Computed values

formula & case & functional & remark & result \\
\hline
freestanding HfO$_2$ membrane with (111) faces and 2 cation layers, derived from the centrosymmetric Pbcn polymorph & indexed on a 4.9 × 5.7 × 5.2 Å cell, bare & one-shot HSE06 on r²SCAN+rVV10 orbitals and geometries & this method missed its lab check; the k-mesh can miss a band edge & IP (bulk VBM, average of both sides) 8.20 eV \\
free-standing cubic (P$\bar{4}$3m) ZrO$_2$(111) slab with 5 cation layers & at -1.5% biaxial strain, bare, held to its symmetry & one-shot HSE06 on r²SCAN+rVV10 orbitals and geometries & not checked against measurements; keeps its phase only while its symmetry is held; the k-mesh can miss a band edge & IE (positive polar face) 7.93 eV; ionisation energy I of the surface with negative bound charge 8.00 eV; electron affinity E$_{vac}$ − E$_C$ on the side with positive bound polarization charge 2.46 eV; E$_{vac}$ − E$_{CBM}$ at the negative polar face 2.53 eV; computed E$_g$ (counting any surface states) 5.47 eV \\
unsupported 4-cation-layer (010) slab cleaved from ferroelectric o-Hf$_{0.5}$Zr$_{0.5}$O$_2$ (Pca21) & polar axis c, Hf and Zr in alternate planes, in-plane lattice relaxed, with areas as cut, bare & HSE06 on r²SCAN+rVV10 geometries & not checked against measurements; the k-mesh can miss a band edge & E$_{vac}$ − E$_{VBM}$ averaged over both surfaces 8.21 eV; E$_{vac}$ − E$_{CBM}$ averaged over both faces 3.04 eV; computed E$_g$ (counting any surface states) 5.17 eV \\